amorphous HfO2 with 2 F substituted for each O at 10.0 per nm², from the bare surface, recoil ejection of HfF from the surface, Hf at z_top − 3.97 Å (z_top = highest atom), HfF kicked as one unit along the outward normal with its shared ligands, bonded to the surface via 5 Hf-O, 2 Hf-F and 1 F-Hf, A = 1.19 nm², T = 0 K, 21.07 eV recoil, single trajectory, fragment = kicked atoms + ligands that went with them − any that came off / r2SCAN molecular dynamics (remark: may be off, as the trajectory didn't conserve energy well; a learned potential made the glass) / out-of-plane kinetic energy of the departing fragment at 109.79 fs: 6.20 eV / out-of-plane kinetic energy of the departing fragment at 130.51 fs: 5.21 eV / out-of-plane kinetic energy of the departing fragment at 154.87 fs: 2.74 eV / out-of-plane kinetic energy of the departing fragment at 191.81 fs: 1.11 eV / out-of-plane kinetic energy of the departing fragment at 239.66 fs: 1.15 eV / out-of-plane kinetic energy of the departing fragment at 298.92 fs: 0.55 eV